First-principles data

r2SCAN with a full core hole run on amorphous InGaZnO4 generated with a cooling rate of 270 K/ps, O atom (neighbours Ga at 1.80 Å (which has 4 O), Ga at 1.85 Å (4 O), In at 2.24 Å (6 O)), undefected host, quenched structure no. 2, broadening width 1 eV, energies corrected to reproduce the experimental peak in ZnO (remark: not checked against measurements; a learned potential made the glass) finished: O K-edge absorption intensity at the top of peak 1 of 2 (as a cross section) = 1.23 Mb, cross section at the 2nd of 2 maxima in the O K-edge NEXAFS = 0.63 Mb
a collision-limit estimate on CCSD(T)//PBE0-D3(BJ) with Lindemann falloff run on gas-phase reaction CFCOH → CFCO + H (remark: not checked against measurements) finished: log10 of the upper limit to the rate constant in s⁻¹ at 300 °C in 100 Pa of N2 = -11.5
ωB97X-D3(BJ) run on gaseous Zn(MeCp)2⁻, doublet, rearranged, anion of: bis(methylcyclopentadienyl)zinc finished: zero point energy (ZPE) = 5.988 eV
r2SCAN ΔSCF on r2SCAN+rVV10 geometries run on GaN (0001) face with adsorbed fluorine (F/top-layer Ga atomic ratio = 0.75), surface Ga atom (bonded to 3 N and 2 F; 1.8 Å below the surface's top heavy atom; one of 3 alike) (remark: its lab check passed, but had no case like this; the slab has an unscreened polarization field; its calibration, in a metal, may not carry over) finished: Ga 2p3/2 binding energy (referenced to the vacuum level, calibrated to one measured line) = 1124.84 eV
r2SCAN+rVV10 run on free-standing (011) slab of monoclinic (P21/c) ZrO2 with 8 cation layers, 1×2 in-plane supercell, unpassivated (remark: not checked against measurements) finished: surface energy per unit area (mean of both faces) = 1.80 J m⁻², energy with respect to the bulk monoclinic (P21/c) phase = 533.0 meV per cation, abs(E_vac(top face) − E_vac(bottom face)) = 0.00 eV
r2SCAN on r2SCAN+rVV10 geometries run on α-cristobalite SiO2(101) with 4.9 single silanols per nm², surface O atom (bonded to H and Si, and to Al of the adsorbate; 0.1 Å above the adsorbate-free surface's top heavy atom) beside intact adsorbed AlMe3, coverage 0.61 per nm² finished: net Bader charge of the oxygen atom in the ground state = -1.56 e, O Bader charge (core-hole state, incl. hole charge) = -1.05 e
PBEsol (partly with r2SCAN force constants) + T-matrix and Boltzmann transport run on wurtzite ZnO, hydrogen in an interstitial position (H(i)), q = +1, defect density 1×10²⁰ cm⁻³, without phonon-carrier scattering (remark: the same calculation in r2SCAN missed its lab check on dopants that give free carriers; the defect's scattering is probably a little low; rough, as an atom is too loosely held to be harmonic) finished: lattice thermal conductivity perpendicular to the c axis at 300 K = 26.7 W/(m·K), c-axis lattice thermal conductivity κL at 300 K = 29.5 W/(m·K)
harmonic transition-state theory on optB88-vdW//rev-vdW-DF2 run on splitting off of C from adsorbed CCN, leaving adsorbed CN, on Si-terminated tetragonal WSi2(112) (remark: the same calculation in rev-vdW-DF2 missed its lab check on barriers; the surface itself rearranges) finished: log10 of the reverse rate constant in s⁻¹ at 300 °C, per site at unit coverages = 4.6